Computed values

PBEsol run on Ti₂SrBaO₆ (space group #8), biaxially strained by -0.8% in the (010) plane finished: maximum distance from Ba to its first-shell neighbors = 2.860 Å, εzz (z normal to the (010) plane) = 0.443 %
PBEsol run on Ru₂SrBaO₆ (space group #38) finished: maximum distance from Ba to its first-shell neighbors = 2.689 Å
PBE run on BaNCSCl (space group P21/m), -1.5% uniaxial strain along [010] finished: maximum distance from Ba to its first-shell neighbors = 3.672 Å, mean transverse strain ε_trans = 0.656 %
PBE run on BaPbSn2O6 (space group Amm2), +3% biaxial strain in the (001) plane finished: maximum distance from Ba to its first-shell neighbors = 3.106 Å, εzz (z normal to the (001) plane) = -1.787 %